Computed values

* *CH3NCH + *O → *CH3NC + *OH on Mo(321): optB88-vdW//rev-vdW-DF2 (remark: the same calculation in rev-vdW-DF2 missed its lab check) energy barrier measured from the isolated adsorbed reactants 1.38 eV
* the reaction H2* + O* → OH* + H* on Mo/Si-terminated tetragonal MoSi2(110): optB88-vdW//rev-vdW-DF2 (remark: the same calculation in rev-vdW-DF2 missed its lab check) energy barrier measured from the isolated adsorbed reactants 1.07 eV